At the optB88-vdW//rev-vdW-DF2 level, the reaction Al(C2H5)3* → Al(C2H5)2* + C2H5* on Al/Ni-terminated NiAl(110) precovered with 3.0 (EtCp) per nm² (simulation cell of 1.64 nm² in the surface plane) (remark: the same calculation in rev-vdW-DF2 missed its lab check on clean surfaces' barriers; it binds differently on the clean surface; the clean surface's cell may differ in width) shows an energy of the transition state less that on the clean surface, both relative to the gas of 1.03 eV. At the RPBE//rev-vdW-DF2 level, the reaction Ru(CH2CHCH2)2(cod)* → Ru(CH2CHCH2)(CH2CCH2)(cod)* + H* on Ru(0001) precovered with 7.5 CO per nm² (1.59 nm² cell, cod: 1,5-cyclooctadiene) (remark: the clean surface's value is doubtful; it binds differently on the clean surface) shows an energy of the transition state less that on the clean surface, both relative to the gas of 0.50 eV. According to rev-vdW-DF2, Cl loss from Si₂Cl₆* to give SiCl₂SiCl₃* and Cl* on the Si-terminated (111) facet of NiSi₂ already carrying 15.6 Si adatoms per nm² (simulation cell of 1.15 nm² in the surface plane) (remark: this method missed its lab check on clean surfaces' barriers; it binds differently on the clean surface) has an energy of the transition state less that on the clean surface, both relative to the gas of -0.02 eV. According to rev-vdW-DF2, the surface reaction Ir(acac)(CO)₂* → Ir(CH₃C(O)CC(CH₃)O)(CO)₂* + H* on the Ir(211) surface carrying 2.2 preadsorbed B per square nanometre (1.82 nm² cell, acac: acetylacetonate) (remark: this method missed its lab check on clean surfaces' barriers; it binds differently on the clean surface) has an energy of the transition state less that on the clean surface, both relative to the gas of 0.78 eV. At the r2SCAN+rVV10//rev-vdW-DF2 level, the reaction NH₃* + F* → NH₂* + HF* on Mo(321) precovered with 10.8 F per nm² (simulation cell of 1.11 nm² in the surface plane) (remark: the same calculation in rev-vdW-DF2 missed its lab check on clean surfaces' barriers; it binds differently on the clean surface) shows an energy of the transition state less that on the clean surface, both relative to the gas of 1.41 eV. According to optB88-vdW//rev-vdW-DF2, the reaction Rh(CH₂CHCH₂)₃* + O* → Rh(CH₂CHCH₂)₂(CH₂CHCH)* + OH* on Rh(211) precovered with 7.9 O per nm² (simulation cell of 1.78 nm² in the surface plane) (remark: the same calculation in rev-vdW-DF2 missed its lab check on clean surfaces' barriers; the barrier may be far too high, as the path may not begin at the reactant's lowest pose; the layer rearranges into a higher form than its reference, and a lower one may exist; it binds differently on the clean surface; the clean surface's cell may differ in width) has an energy of the transition state less that on the clean surface, both relative to the gas of 3.29 eV. According to optB88-vdW//rev-vdW-DF2, the reaction Si3H8* → SiH3SiH2SiH2* + H* on Si-terminated CoSi2(111) precovered with 1.8 PF3 per nm² (1.12 nm² cell) (remark: the same calculation in rev-vdW-DF2 missed its lab check on clean surfaces' barriers; the clean surface's value is doubtful; it binds differently on the clean surface) has an energy of the transition state less that on the clean surface, both relative to the gas of 0.14 eV. According to optB88-vdW//rev-vdW-DF2, the reaction SiH₃N(CH₃)₂* → SiH₂N(CH₃)₂* + H* on Si-terminated tetragonal MoSi₂(112) precovered with 1.8 C₆H₆ per nm² (simulation cell of 1.65 nm² in the surface plane) (remark: the same calculation in rev-vdW-DF2 missed its lab check on clean surfaces' barriers; the barrier may be too high, as the path starts above the reactants' lowest state; the clean surface's cell may differ in width) has an energy of the transition state less that on the clean surface, both relative to the gas of 0.67 eV. At the RPBE//rev-vdW-DF2 level, the reaction Ni(dmap)2* → Ni(CH3N(CH3)CHCH(CH3)O)(dmap)* + H* on Ni/Si-terminated NiSi(111) precovered with 2.6 Si per nm² (1.54 nm² cell, dmap: 1-dimethylamino-2-propoxide) (remark: the clean surface was searched harder than the layer; it binds differently on the clean surface) shows an energy of the transition state less that on the clean surface, both relative to the gas of 2.27 eV. According to r2SCAN+rVV10//rev-vdW-DF2, the reaction Cu(hfac)(vtms)* + H* → Cu(vtms)* + Hhfac* on Al-terminated θ-CuAl2(001) precovered with 13.7 H per nm² (1.83 nm² cell, Hhfac: hexafluoroacetylacetone (enol), hfac: hexafluoroacetylacetonate, vtms: vinyltrimethylsilane, SiC5H12) (remark: the same calculation in rev-vdW-DF2 missed its lab check on clean surfaces' barriers; the surface itself rearranges; the layer rearranges into a higher form than its reference, and a lower one may exist; may include a further rebuilding of the surface; it binds differently on the clean surface; the clean surface's cell may differ in width; the clean surface's value is doubtful) has an energy of the transition state less that on the clean surface, both relative to the gas of 2.06 eV. According to RPBE//rev-vdW-DF2, the reaction SiH₃N(CH₃)₂* → SiH₂N(CH₃)₂* + H* on Ru/Si-terminated CsCl-type RuSi(110) precovered with 12.3 F per nm² (simulation cell of 0.97 nm² in the surface plane) (remark: the layer has a lower arrangement that the search missed; the surface itself rearranges; counts from the reactant's rearranged layer; may include a further rebuilding of the surface) has an energy of the transition state less that on the clean surface, both relative to the gas of 1.16 eV.